Simulation summary

Rb2LaBiTe3S (space group Pm) by PET-OMAD-S (machine-learned potential) → formation energy from the elements -1.0 eV per atom
AuPO4 (space group C2/c) by rVV10 (remark: doubtful: it relaxed to a cell whose proportions differ from the given one's by over 8%) → volume 14 A^3/atom
SrScAlTeSe3 (space group Aem2) by GGA-PBEsol (remark: doubtful) → electron effective mass 0.76 m_0
NiP2 (space group Pnnm) by revTPSS → D(E) averaged from about 0.2 eV below to about 0.2 eV above EF 0.258 states/eV per atom
KTlGeCl₅Br (space group Imm2) by r²SCAN → calculated Eg 1.9 eV
CaNiCuSi (space group P6̄m2) by rev-vdW-DF2 (remark: doubtful: it includes the strain energy of another functional's geometry) → formation energy from the elements -0.4 eV per atom
Fe₃Ti₂Si (space group P3̄m1) by r²SCAN → harmonic average of the effective mass of holes over crystal directions 0.553 m_0, G_Hill 153.4 GPa, VRH-averaged elastic modulus E 377.6 GPa, highest Gamma-point phonon wavenumber of the calculated cell 340.9 1/cm, mixing enthalpy with respect to Pm3̄m FeSi and Pm3̄m FeTi -169.0 meV atom⁻¹, νH 0.231
Fe₇Ga (space group I4/mmm), +3% (110) biaxial strain, out-of-plane dimension fixed by r²SCAN → lowest zone-center optical phonon frequency (negative if imaginary) 131.3 1/cm
TaMo₄ (space group I4/mmm) by GGA-PBEsol → intrinsic resistivity at 300 K 5 μΩ cm
LiInGe₂O₆ (space group R3) by GGA-PBEsol → elastic Debye temperature θD 609.6 K
Bi₄S₄I₃Cl (space group Cm), same cell size and shape as Bi₄Se₄I₃Cl by rVV10 → calculated Eg 1.3 eV
Na2Ga2TeSe3 (space group C2) by SevenNet-0 (machine-learned potential) → lowest zone-center optical phonon frequency (negative if imaginary) 34.49 1/cm